Calculated properties

cubic indium monophosphide (space group F4̄3m, No. 216), Niᵢ, charge state 0, 1×10²⁰ defects per cm³
functional: HSE06 (partly with r²SCAN force constants) + T-matrix and Boltzmann transport
remark: the same calculation in r2SCAN missed its lab check; rough, as an atom is too loosely held to be harmonic
average rate of phonon scattering by defects at 0.5 THz from bond-stiffness changes alone: 0.018 ns⁻¹
average rate of phonon scattering by defects at 1 THz from bond-stiffness changes alone: 0.63 ns⁻¹
average rate of phonon scattering by defects at 1.5 THz from bond-stiffness changes alone: 15 ns⁻¹
average rate of phonon scattering by defects at 2 THz from bond-stiffness changes alone: 51 ns⁻¹
average rate of phonon scattering by defects at 3 THz from bond-stiffness changes alone: 30 ns⁻¹

gas-phase reaction InMe2 → InMe + Me
functional: a collision-limit estimate on ωB97M-V//PBE0-D3(BJ)
remark: not checked against measurements
log10(k∞,max/s⁻¹) at 200 °C: 3.8
log10(k∞,max/s⁻¹) at 300 °C: 6.0
log10(k∞,max/s⁻¹) at 400 °C: 7.6

adatom of Bi on free-standing pentagonal monolayer PdSe₂
functional: r²SCAN+rVV10
stable charge state at midgap Fermi level: 0.00 e

bixbyite diindium trioxide, S_O, charge +1, spin 1/2, about C1 symmetry, nucleus: O with 4 In at 2.13 to 2.26 Å, 3.12 Å from the atom with the most spin
functional: HSE06
remark: this charge is never the stable one
¹⁷O A_iso: -14.7 MHz
A_dip(¹⁷O) (A∥ = A_iso + 2A_dip): -7.70 MHz
C_Q(¹⁷O): -2.07 MHz
asymmetry of the EFG tensor: 0.56
atomic spin population (Voronoi partitioning): 0.045 electrons
s-orbital spin population in the atom's PAW sphere: 0.002 electrons

gaseous CH2ClCH2Cl, name: 1,2-dichloroethane
functional: ωB97M-V//ωB97X-D3(BJ)
energy change on structural relaxation of the cation after vertical ionization: -0.68 eV

OH-terminated amorphous Ta₂O₅ (4.7 OH nm⁻²), reaction MoCl5 → MoCl4* + Cl* at a full inhibitor layer of (dimethylamino)trimethylsilane (bound by SiMe3(NMe2) + H* → SiC3H9* + C2H7N; 3.9 per nm²), less one molecule per cell,, surface cell area 1.27 nm²
functional: rev-vdW-DF2//r²SCAN+rVV10
remark: not checked against measurements; a higher saddle may lie on the way; an unconfirmed saddle; one patch of a glass that a learned potential made; the slab has a lower form
saddle-point energy relative to the isolated reactants: 0.30 eV
activation energy from the adsorbed state: 0.74 eV

Al-doped ferroelectric orthorhombic HfO₂ (Pca2_1, 12.5% of cation sites) with charge-compensating vacancies on 3.12% of the O sites and the dopants successively filling adjacent cation planes perpendicular to the a axis, uniform switching with interconversion of polar and spacer layers, Hf₂₈Al₄O₆₂ supercell, no external stress
functional: HSE06 on r²SCAN+rVV10 geometries
remark: not checked against measurements; may be too low, as this method's own top may lie elsewhere
polarization reversal barrier: 19.7 meV per formula unit

rutile tin(IV) oxide, Ru_Sn
functional: r²SCAN
remark: this charge state isn't settled
minimum Ru–O interatomic distance in charge state +2: 1.94 Å
distance of the Ru atom from the lattice site, charge +2: 0.00 Å

titanium(III) nitride (space group Fm3̄m, No. 225), zirconium on the titanium sublattice at the γ_us configuration for (110) slip by 1/2[11̄0]
functional: r²SCAN
Bader charge on Zr at the site closest to the fault plane: 1.99 e
d_NN(Zr), site closest to fault plane: 2.067 Å
Q_Bader(Zr), far from the fault: 2.09 e
nearest-neighbor distance of Zr far from the fault: 2.172 Å
defect relaxation volume away from the fault, in the bulk-like region: 5.9 Å³

In single atom on pristine 1H-phase WSe₂ monolayer, free-standing
functional: HSE06+rVV10 on r²SCAN+rVV10 geometries
remark: the same calculation in r2SCAN+rVV10 missed its lab check
depth of the deepest binding site below the free-atom energy (positive if bound): 0.88 eV
saddle-point energy for permeation relative to the free atom: 4.33 eV

acid hydrolysis of the Si–N bond in the silicon nitride cluster model Si(NH₂)₂F-NHSiH₃ by H₃O⁺ in aqueous solution, 1 further explicit water, etchant at 1 mol/L, associative path
functional: LC-ωPBE-D3(BJ)/SMD//B3LYP-D4
remark: this method missed its lab check; probably overstates the barrier, as another protonated group would leave first; with so few waters the separated reactants lie too high, so the etchant seems too reactive; ωB97M-V's Si-N barriers are far below those from measured etch rates
Gibbs free energy barrier at 25 °C (largest rise from the reactants or any preceding minimum): 70.3 kJ/mol
per-bond log10 TST rate (rate in s⁻¹) for 1 M etchant at T = 25 °C: 0.5

wurtzite aluminium nitride, Sb_N, charge 0, atom: Al with 4 N at 1.92 to 1.94 Å, 3.1 Å from the defect
functional: r²SCAN ΔSCF
remark: such values missed their lab check, which had only other elements
E_B(Al 2p) − E_B(Al 2p, perfect crystal): 0.36 eV
initial-state component of the aluminum 2p XPS chemical shift, referenced to the defect-free host: 0.43 eV
final-state contribution to the Al 2p core-level shift relative to the perfect crystal: -0.07 eV

beta-Si3N4 (space group P63/m), B on Si's site next to C on Si's site, charge 0, spin 1/2, about C1 symmetry, nucleus: N with 3 Si at 1.73 Å, 2.8 Å from the atom with the most spin
functional: DD-PBE0 on HSE06 geometries
¹⁴N isotropic hyperfine coupling constant: 1.34 MHz
¹⁴N anisotropic hyperfine constant b (A∥ = a + 2b): 1.11 MHz
¹⁴N NQCC: -2.34 MHz
atomic spin population (Voronoi partitioning): 0.015 electrons

amorphous HfO2 with 6.7 OH per nm², C atom (in C8H25HfN4; bonded to 3 H and N; one of 8 alike) of reacted Hf(NMe2)4 (turned into C8H25HfN4 (with H from the slab, on Hf and O)), coverage 0.84 per nm²
functional: PBEsol ΔSCF on r²SCAN+rVV10 geometries
remark: not checked against measurements; one small patch, and a learned potential made the glass; other products may be lower
C 1s binding energy shift relative to C bonded to 3 H and one N in gas-phase TDMAH: -0.70 eV

MoH2Cp2 adsorbed on Si-terminated Mo5Si3(110)
functional: RPBE//rev-vdW-DF2
remark: the same calculation in rev-vdW-DF2 missed its lab check
ΔE_ads (negative for stable adsorption): 0.10 eV
formation energy, ΔE_form, using solid Mo, CH₄ gas and H₂ gas as references: 13.22 eV

Ge impurity replacing Zr at the 180° DW on (010) in the polar o-phase (Pca2_1) of ZrO₂, DW type: tetragonal pattern conserved with no polar-layer offset, charge: 0, defect position in nonpolar parent cell: (0, 0, 0), DW area per defect: 54 Å², DW motion: O stays in its cation tetrahedron
functional: PBEsol on r²SCAN+rVV10 geometries
remark: not checked against measurements
activation energy for motion of an equal area of pristine domain wall: 0.098 eV

substitutional F at the O site in amorphous InGaZnO₄ quenched at 3 K/ps, original O-site coordination: 1 Zn + 3 In at 1.98, 2.15, 2.17 and 2.19 Å, respectively
functional: HSE06
remark: a learned potential made the glass; not checked against measurements; one site in one model
(+1/−1) CTL below the CBM: -1.22 eV

intermediate in the aqueous cleavage of the Si-Si bond of SiH2(OH)-SiH3 (a cluster model of silicon) by water, 3 further explicit waters, in pure water, direct path with no adduct; at this point: with the bond broken and a new group on the center
functional: ωB97M-V/SMD//B3LYP-D4
q_IAO(central Si): 1.37 e
leaving-silicon IAO charge: -0.19 e

MoOBr₃* dissociation to MoBr₃* + O* at the (321) surface of molybdenum
functional: optB88-vdW//rev-vdW-DF2
remark: this method puts whole depositions too far uphill
reaction energy E_rxn, non-interacting separate adsorbates: 0.51 eV

rupture of the Si–O linkage of Si(OSiH₃)(OH)₂-OSiH₃ (a molecular model of SiO₂) on attack by HF together with HCl in water, microsolvated by 3 additional H2O, c(preassociated etchant) = 1 mol/L, associative path
functional: PBE0-D3(BJ)/SMD//B3LYP-D4
remark: this method missed its lab check
product-complex free energy at 25 °C, referenced to the free reactants: 7.5 kJ/mol

tetragonal (P42/nmc) ZrO2 with Ca on 3.12% of the cation sites and compensating vacancies on 1.56% of the O sites, clamped to the polar phase's (111) plane at 0% biaxial strain, in its own lowest orientation, one quasi-random Zr31CaO63 cell
functional: r²SCAN
remark: not checked against measurements
direction-averaged optical permittivity: 5.01

Σ9 (114)[1-10] symmetric tilt grain boundary in rock-salt HfN
functional: PBEsol
remark: not checked against measurements; the cut leaves faces that lie above the crystal's plain ones
work of separation of the interface: 2.99 J/m2

methylated amorphous SiO₂ with 2.8 Si-CH₃/nm² and 1.4 OH/nm² (model of SiOCH), reaction O-H* + Ta(NtBu)(NMe2)3 → O-Ta(NtBu)(NMe2)2* + HNMe2 (Ta(NtBu)(NMe2)3 = (tert-butylimido)tris(dimethylamido)tantalum), 1.45 nm² supercell, gas pressure 10 Pa
functional: transition-state theory on rev-vdW-DF2//r²SCAN+rVV10
remark: this method missed its lab check on sticking probabilities; an upper limit; no saddle was found; one patch of a glass that a learned potential made; the slab may have a lower form
log10 of the reactive sticking coefficient at 250 °C: 0.0

Os on W's site in free-standing monolayer 2H-WSe2
functional: rev-vdW-DF2
remark: a lower bound, as the guest's own compounds aren't counted; not checked against measurements
E_f(q = 0), W-rich, μ_Os = μ(hcp Os): 2.57 eV
E_f(q = 0), Se-rich, μ_Os = μ(hcp Os): 1.09 eV